Computed values

r2SCAN+rVV10 on rev-vdW-DF2 geometries gives an ordered monolayer of the thiol C4H10S (R-SH → RS* + ½ H2, R = butyl) on pristine (100) facet of Cu (3.94 × 10¹⁴ molecules/cm², 1 per cell) (remark: this kind of calculation missed its lab check; without the metal adatoms that real thiolates bind; such changes were mostly too negative) a change in work function after coating (Δφ) of -1.67 eV.
optB88-vdW on rev-vdW-DF2 geometries gives an ordered monolayer of the carboxylic acid C12H24O2 (R-COOH → RCOO* + H*, R = undecyl, H* on a surface anion) on clean monoclinic HfO2(-111) (4.58 × 10¹⁴ molecules/cm², 2 per cell) (remark: this kind of calculation missed its lab check; such changes were mostly too negative) a Φ_coated − Φ_uncoated (step in E_vac at zero band bending) of -1.42 eV.
rev-vdW-DF2 predicts that an ordered monolayer of the phosphonic acid C8H19O3P (R-PO(OH)2 → RPO3H* + ½ H2, R = octyl) on pristine (110) facet of W (3.54 × 10¹⁴ molecules/cm², 1 per cell) (remark: this kind of calculation missed its lab check; such changes were mostly too negative) has a change in work function after coating (Δφ) of -2.16 eV.